## hexagonal yttrium oxide in P-3m1, No. 164
DFT-HSE06 results
unit cell dimension a: 3.644 Å
length of lattice vector c: 5.840 Å
density ρ: 5.583 g/cm^3
mean nearest-neighbour distance: 2.263 Å
min. Y–1NN distance: 2.189 Å
longest Y–X distance (X = first-shell neighbor): 2.560 Å
measured: Y2O3 (cubic, Ia-3): density = 5.03 g/cm³ (X-ray density)

## intermetallic ScAuHg in P4/mmm, No. 123
LAK results
electronic density of states near the Fermi level (within about 0.2 eV): 0.512 states/eV per atom